DFT-HSE06 run on tetragonal Al2Mg6Sr (P4/mmm, No. 123) (remark: doubtful: it includes the strain energy of another functional's geometry) finished: formation energy = -0.08 eV/atom
rMS-RPBEl run on Mn7Ga (I4/mmm) (remark: doubtful: it includes the strain energy of another functional's geometry) finished: formation energy = 0.13 eV/atom
SCAN+rVV10 run on monoclinic PdMnSeS3 (Cm, No. 8) finished: formation energy = -0.54 eV/atom
DFT-PBEsol run on orthorhombic Y4CSeS (Imma, No. 74) finished: formation energy = -1.29 eV/atom
PET-OMAD-S (machine-learned potential) run on monoclinic ordered CdS0.4Se0.2Te0.4 (Cm, No. 8) finished: formation energy = -0.50 eV/atom
rMS-RPBEl run on tetragonal FeLa2O4 (I4/mmm, No. 139) finished: formation energy = -2.55 eV/atom
DFT-HSE06 run on Ba3Sr2ZnO6 (C2) finished: formation energy = -2.39 eV/atom
vdW-DF-C09 run on tetragonal ZnCuY4 (P4/mmm, No. 123) finished: formation energy = -0.16 eV/atom
DFT-PBEsol run on orthorhombic ZnAgTe2 (Aem2, No. 39) finished: formation energy = -0.12 eV/atom
DFT-r2SCAN run on rhombohedral ordered Ca2PCl0.5I0.5 (R-3m, No. 166) finished: formation energy = -1.80 eV/atom
DFT-r2SCAN run on tetragonal Ga3Cu4MgCa2 (P-4m2, No. 115) finished: formation energy = -0.29 eV/atom
DFT-r2SCAN run on tetragonal Ni5Fe4 (I4/m, No. 87) finished: formation energy = 0.00 eV/atom
MACE-MPA-0 (machine-learned potential) run on monoclinic In4AuNi3Sr4 (Pm, No. 6) finished: formation energy = -0.35 eV/atom
r2SCAN+D3(BJ) run on triclinic C18H15BrF3NO (P1, No. 1) finished: formation energy = -0.30 eV/atom
AM05 run on Mn6ZnGe (P-6m2) (remark: doubtful: it includes the strain energy of another functional's geometry) finished: formation energy = 0.03 eV/atom
r2SCAN+D3(BJ) run on Hf2ZrS4Te2 (P3m1) finished: formation energy = -1.58 eV/atom
SCAN+rVV10 run on triclinic PN2F5 (P1, No. 1) finished: formation energy = -2.09 eV/atom
SevenNet-l3i5 (machine-learned potential) run on orthorhombic ZnCu2GeTe4 (Ama2, No. 40) finished: formation energy = -0.16 eV/atom
DFT-PBEsol run on triclinic CdCu2GeSe4 (P1, No. 1) finished: formation energy = -0.31 eV/atom
SCAN run on AgTlVF6 (F-43m) (remark: doubtful: it includes the strain energy of another functional's geometry) finished: formation energy = -2.42 eV/atom
DFT (LDA) run on tetragonal CuCaSb2 (P4/nmm, No. 129) (remark: doubtful: it includes the strain energy of another functional's geometry) finished: formation energy = -0.49 eV/atom
rVV10 run on trigonal TiSn4SSe9 (P3m1, No. 156) finished: formation energy = -0.46 eV/atom
r2SCAN+rVV10+SOC run on orthorhombic Ga2InPd2RuMg3 (Amm2, No. 38) finished: formation energy = -0.43 eV/atom
vdW-DF-C09 run on orthorhombic NiIrMnTa (Pmmm, No. 47) (remark: doubtful: it includes the strain energy of another functional's geometry) finished: formation energy = -0.38 eV/atom